{"compound": "reaction Ir(EtCp)(cod)* + H* → Ir(cod)* + EtCpH* on Ir(211)", "system": "EtCpH: 1-ethylcyclopentadiene, cod: 1,5-cyclooctadiene", "method": "harmonic transition-state theory on optB88-vdW//rev-vdW-DF2", "remark": "the same calculation in rev-vdW-DF2 missed its lab check on barriers; an adsorbate's ring lies on the surface, and has nearly left its metal; the saddle is only one stage's, and another may be higher; the barrier may be far too high, as the path may not begin at the reactant's lowest pose; DFT didn't follow the whole path", "log10 of the site-normalized forward rate constant in s⁻¹ at unit coverages, 200 °C": -2.1, "log10 of the site-normalized forward rate constant in s⁻¹ at unit coverages, 300 °C": 0.6, "log10 of the site-normalized forward rate constant in s⁻¹ at unit coverages, 400 °C": 2.5}
{"compound": "reaction Rh(EtCp)(CO)2* → Rh(EtCp)(CO)* + CO* on Rh(111) precovered with 10.2 H per nm²", "system": "A = 1.57 nm²", "method": "harmonic transition-state theory on rev-vdW-DF2", "remark": "this method missed its lab check on clean surfaces' barriers; may be too fast, as any rise to the separated fragments isn't counted", "log10 of the forward rate constant in s⁻¹ at 200 °C": 12.9, "log10 of the forward rate constant in s⁻¹ at 300 °C": 12.9, "log10 of the forward rate constant in s⁻¹ at 400 °C": 12.9, "log10(sr) at 300 °C, with sr the reactive sticking coefficient without blocking by the layer": 0.0}
{"compound": "the reaction MoO2(acac)2* → MoO2(acac)* + acac* on Mo(110) precovered with 1.1 acac per nm²", "system": "1.75 nm² cell, acac: acetylacetonate", "method": "harmonic transition-state theory on r²SCAN+rVV10//rev-vdW-DF2", "remark": "the same calculation in rev-vdW-DF2 missed its lab check on clean surfaces' barriers; the program warned about an electronic state; the barrier may be far too high, as the path may not begin at the reactant's lowest pose; the search may have missed a lower arrangement of the layer; may be too fast, as any rise to the separated fragments isn't counted", "log10 of the forward rate constant in s⁻¹ at 200 °C": 6.9, "log10 of the forward rate constant in s⁻¹ at 300 °C": 8.0, "log10 of the forward rate constant in s⁻¹ at 400 °C": 8.7}
{"compound": "dissociation of adsorbed Ru(cyclo[C(CHCH3)CHCHCHCHCH])(CH2CHCHCH2) into Ru(CH2CHCHCH2)* and cyclo[C(CHCH3)CHCHCHCHCH]* on Ru(0001)", "method": "harmonic transition-state theory on RPBE//rev-vdW-DF2", "remark": "an adsorbate's ring lies on the surface, and has nearly left its metal; the saddle has no imaginary mode on a rigid slab; the barrier may be too low, as DFT didn't follow the whole path", "log10 of the forward rate constant in s⁻¹ at 200 °C": 9.2, "log10 of the forward rate constant in s⁻¹ at 300 °C": 9.9, "log10 of the forward rate constant in s⁻¹ at 400 °C": 10.4}